Simulation summary

Formula; Symmetry; Case; Method; Remark; net magnetization [μB per atom]
hexagonal ZrCoC; P-62m, No. 189; (10-10) surface plane, 20.6 Å film; DFT (PBEsol); -; 0.16
orthorhombic IrNi5; Amm2, No. 38; (010) surface plane, 7.6 Å film; hybrid DFT (HSE06); -; 0.94
monoclinic K2RuBr6; C2/m, No. 12; (001) surface plane, 11.8 Å film; DFT (PBEsol); -; 0.22
orthorhombic MnCr2WO8; Cmmm, No. 65; (010) surface plane, 9.6 Å film; hybrid DFT (HSE06); not the ground state; 0.75
lanthanum monoxide; -; (110) slab, about 10 Å thick, with Er for the outermost La; DFT (r2SCAN); -; 0.34
Hf3Mn2Ir; P4/mmm; (101) surface, 12.0 Å film; DFT (r2SCAN); -; 0.38
orthorhombic CaMn2NP; Cmcm, No. 63; (100) surface plane, 5.3 Å film; hybrid DFT (HSE06); -; 1.54
tetragonal CrRh; P4/mmm, No. 123; (110) surface plane, 9.2 Å film; r2SCAN+rVV10; -; 1.66
tetragonal VNi; P4/nmm, No. 129; (001) surface plane, 10.8 Å film; DFT (PBEsol); -; 0.37
tetragonal FeIr3Ga2; P4/mmm, No. 123; (101) surface plane, 5.7 Å film; DFT (r2SCAN); -; 0.69
V2Al3; -; (100) slab, about 9 Å thick ({310} on the underlying cubic axes), with Sn for the outermost Al; DFT (PBEsol); -; 0.11
orthorhombic V2Pt3Pd; Cmmm, No. 65; (010) surface plane, 11.4 Å film; hybrid DFT (HSE06); -; 0.68